First-principles data

At the r2SCAN+rVV10 with HSE06 band edges level, niobium replacing zirconium (Nb_Zr) in ordered Hf0.75Zr0.25S2 (space group R-3m) (remark: further charges may be stable) shows a (+/0) level relative to the valence band maximum of 1.09 eV and a (+/0) level's depth below the conduction band minimum of 0.61 eV.